r²SCAN predicts that rhombohedral Cs3AlF6 (R-3) has a field gradient Vzz (Al) of 0.008 ×10²¹ V/m², a field gradient's asymmetry (Al) of 0.00, a quadrupole coupling size (Al) of 0.028 MHz, a highest NQR line (Al) of 0.008 MHz, a field gradient Vzz (F) of 5.37 ×10²¹ V/m² and a field gradient's asymmetry (F) of 0.04.